Computed values

When the (110) surface of rock-salt HfN (Fm-3m) (9.6 Å film) is calculated with DFT-PBE, the average nearest-neighbor distance is 2.207 Å, the film thickness measured between the outermost atomic centers is 7.898 Å and the minimum atomic pair distance r_min is 2.148 Å.